Computed values

Y2GeSiO7 in Cm was studied in PBE, where its harmonic mean of the directional hole effective masses equals 3.116 m_e. Within PBEsol, alpha-lead(II) fluoride (+1.2% biaxial strain in the (001) plane) is found to have a harmonic mean of the directional hole effective masses of 1.720 m_e, a total energy per atom referenced to zero strain of 0.713 meV atom⁻¹ and a half-trace of the in-plane stress tensor (compression negative) of 1.005 GPa. Within PBEsol, rock-salt rubidium fluoride in Fm-3m (-1% biaxial strain in the (110) plane) (remark: doubtful) is found to have a harmonic mean of the directional hole effective masses of 3.096 m_e. Mg3Al2N4 in C2/c (+1.2% uniaxial strain along [100]) was studied in revTPSS (remark: doubtful), where its harmonic mean of the directional hole effective masses equals 0.747 m_e. Within r2SCAN+rVV10, ordered LaGa0.5Al0.5O3 in R-3 (on the lattice of In2GaAlO6) is found to have a harmonic mean of the directional hole effective masses of 1.166 m_e. Within PBEsol+D3(BJ), ordered Ge1.5Si1.5N4 in Pm (+1% uniaxial strain along [001]) is found to have a harmonic mean of the directional hole effective masses of 1.218 m_e. Within r²SCAN, C2Si3O10 in C2 (remark: doubtful) is found to have a harmonic mean of the directional hole effective masses of 4.191 m_e. ZrGeSiO6 in P2 was studied in PBE (remark: doubtful), where its harmonic mean of the directional hole effective masses equals 2.689 m_e. InCrBr3 in P21/c (-1.5% biaxial strain in the (001) plane) was studied in rev-vdW-DF2 (remark: doubtful: the gap is so narrow that the bands may be inverted), where its harmonic mean of the directional hole effective masses equals 1.525 m_e. Within PBEsol, Na3AlP2 in C2/c (-4.5% biaxial strain in the (001) plane) (remark: doubtful: it relaxed to a cell whose proportions differ from the given one's by over 8%) is found to have a harmonic mean of the directional hole effective masses of 1.336 m_e, a total energy per atom referenced to zero strain of 17.00 meV atom⁻¹ and a half-trace of the in-plane stress tensor (compression negative) of -2.581 GPa. Within LAK, lutetium niobate in P-4m2 is found to have a harmonic mean of the directional hole effective masses of 1.491 m_e. Within LDA, SiO2 in Cc (remark: doubtful) is found to have a harmonic mean of the directional hole effective masses of 2.421 m_e.